Computed values

Compound; System; Method; Remark; Result
hydroxylated m-HfO₂(1̄11) slab with 2.3 singly coordinated and 2.3 bridge-bonded OH groups per nm² of surface; "N atom (in C12H30HfN3; bonded to 2 C and Hf) of the adsorbed product of the step O-H* + Hf(NEt2)4 → O-Hf(NEt2)3* + HNEt2, areal coverage of 0.76 per square nanometer"; HSE06 ΔSCF on r2SCAN+rVV10 geometries; "not checked against measurements; the product may have lower forms"; core-level N 1s binding-energy shift relative to N bonded to 2 C and Hf in gaseous Hf(NEt2)4 -0.17 eV
bare monoclinic ZrO2(-111); "N atom (bonded to 2 C and Ta; one of 3 alike) of intact adsorbed Ta(NMe2)5, coverage 0.75 per nm²"; PBEsol ΔSCF on r2SCAN+rVV10 geometries; "not checked against measurements; partly dissociated, with a bond stretched by over 18%"; core-level N 1s binding-energy shift relative to N bonded to 2 C and Ta in gaseous Ta(NMe2)5, a mean over 5 such atoms 0.22 eV